DFT results

Task: estimate the PBEsol result for RuPtS4 [Cmmm] (at 9 GPa).
Answer: maximum first-shell bond length around ruthenium 2.297 Å and volume change -5.377 %

Task: estimate the PBEsol result for RuSe2 [Pnnm] (-0.8% uniaxial strain along [010]).
Answer: maximum first-shell bond length around ruthenium 2.455 Å and mean ε_trans 0.168 %

Task: estimate the r2SCAN result for Ta₅NbRu₆ intermetallic [C2/m, no. 12] (P = 6 GPa).
Answer: maximum first-shell bond length around ruthenium 3.217 Å and volume change -2.203 %

Task: estimate the PBEsol result for marcasite RuP₂ (P = 4 GPa).
Answer: maximum first-shell bond length around ruthenium 2.353 Å and volume change -1.866 %

Task: estimate the r2SCAN+D3(BJ) result for RuO4 [C2/c] (-1.5% biaxial strain in the (100) plane).
Answer: maximum first-shell bond length around ruthenium 1.688 Å and relative change in the (100) interplanar spacing 0.856 %

Q: What does PBEsol give for Ru7Co [Amm2] (+1% uniaxial strain along [001])?
A: The maximum first-shell bond length around ruthenium is 2.724 Å and the mean ε_trans is -0.244 %.

Task: estimate the PBE result for TiTaNb₅Ru₇ intermetallic [Amm2, no. 38] (+2% uniaxial strain parallel to [100]).
Answer: maximum first-shell bond length around ruthenium 3.141 Å and mean ε_trans -0.668 %

Q: What does PBE give for GeRuSe₄ [Cmmm, no. 65]?
A: The maximum first-shell bond length around ruthenium is 2.508 Å.